First-principles data

compound & case & theory & remark & free-surface segregation energy from an interstitial site in bulk MoSi2 (negative if bound) (solute on the graphene fracture surface) [eV] \\
\hline
interstitial O at the coincidence interface of tetragonal MoSi2(110) with two sheets of graphene & one solute atom per 0.71 nm², matched at 4:13 surface cells, rotated by 13.9°, graphene strained by 2.1% and 1.8% & r²SCAN+rVV10 & not checked against measurements; an idealized interface, with no sites tried inside the graphene & -0.20 \\